{"formula": "HfO₂", "sg": "Pca2₁", "case": "N_O–Sr_Hf pair, lowest-energy configuration for each charge state", "xc": "r2SCAN meta-GGA", "remark": "not checked against measurements", "defect relaxation volume in charge state -1 at EF = E_VBM [Å3]": 13.9, "relaxation volume (charge state -1, electron reservoir at the CBM) [Å3]": 12.1, "change in formation energy per unit tensile biaxial strain in the (001) plane for charge state -1 with the Fermi level at the valence band maximum [meV/%]": -203, "dE_f/dε (uniaxial stress ∥ [100], tensile ε > 0, q = -1, EF = E_VBM) [meV/%]": -77}